DFT results

compound & space group & case & method & remark & result \\
\hline
InSbTe2 & R3m & - & r2SCAN meta-GGA & without LO-TO splitting & highest optical phonon frequency at Γ 149 cm⁻¹ \\
V7Sn & I4/mmm & Nb substituting for V (8-fold site), 1 in 28 & DFT-LDA & - & average DOS within approximately ±0.4 eV of the Fermi level 1.242 states/eV per atom \\
V6Pb2O & #164 & - & r2SCAN meta-GGA & - & average DOS within approximately ±0.4 eV of the Fermi level 0.670 states/eV per atom \\
antifluorite disodium selenide & - & point defect S_Se, 1 of 8 replaced & HSE06 hybrid DFT & - & calculated largest gap near E_F 3.040 eV; calculated occupied-unoccupied gap 3.040 eV \\
ordered Ta0.5Nb0.5V5 & #12 & - & r2SCAN meta-GGA & - & atomic volume 14.1 A^3/atom \\
LaPdSb2 & P4/nmm & (100) surface, 4.5 Å film & optB88-vdW & doubtful: it includes the strain energy of another functional's geometry & surface energy γ 0.83 J/m2 \\
vanadium tetraphosphide (VP4) & #15 & (0 0 1) surface plane, film thickness 10.8 Å & DFT-LDA & - & WF 5.22 eV \\
TiPt5 & Cmmm & (100) surface, 9.7 Å film & r2SCAN+SOC & - & surface energy γ 2.32 J/m2 \\